{"compound": "Si2N2O in the amorphous state", "system": "reaction Si-N + CH3OH → Si-OCH3 + H-N of one molecule with one Si-N bond, at one 1.73 Å bond picked for a low transition state, with the attacked Si bonded to 1 O and 3 N, and the leaving N to 3 Si at angles of 93° and 156° to the bond, in the product", "method": "r2SCAN+rVV10", "remark": "a learned potential made the glass; the attacked bond doesn't fully break", "Bader charge of the attacked Si [e]": 3.14, "Bader charge of the leaving N [e]": -2.03, "Bader charge of the molecule's O [e]": -1.43, "Bader charge of the transferred H [e]": 0.47}
{"compound": "adsorbate-free Ge(100) with buckled Ge-Ge dimers in a p(2×2) arrangement", "system": "O atom (bonded to O, and to Ge of the surface; one of 2 alike) of intact adsorbed O3, 0.78 nm⁻² coverage", "method": "HSE06 ΔSCF on r2SCAN+rVV10 geometries", "remark": "not checked against measurements; at best metastable, as a reacted form is lower; less sure, as electrons probably drifted into a level that the hole pulls down", "core-level O 1s binding-energy shift (relative to O bonded to O in gaseous O3) [eV]": -5.69}
{"compound": "the aqueous cleavage of the Si-O bond of Si(CH3)(OH)2-OSi(OH)3 (a cluster model of a low-k organosilicate) by HF2⁻ with NH4⁺", "system": "3 further explicit waters, etchant at 1 mol/L, its parts already together, associative path", "method": "ωB97M-V/C-PCM//B3LYP-D4", "remark": "this method missed its lab check", "Gibbs energy of the third intermediate relative to the separated reactants (adduct, 25 °C) [kJ/mol]": 48.3, "Gibbs energy of the product complex relative to the separated reactants (25 °C) [kJ/mol]": 10.1}
{"compound": "a C dangling bond (backed by three Si) with added Cl near the interface of Al2O3 on 4H-SiC(0001)", "system": "1.1 Å into the 4H-SiC from interface 2, the C face, (000-1), of 4H-SiC against Al2O3", "method": "DFT (r2SCAN)", "remark": "one site in one model; one charge is only metastable; a lower structure may be missing; the passivant also bonds to other atoms; the passivant doesn't stay bonded at the defect; the defect moves or rebonds away from this site; its depth differs with its charge; the same calculation in HSE06 missed its lab check", "transition level above valence band of 4H-SiC (0/-1) [eV]": -0.01}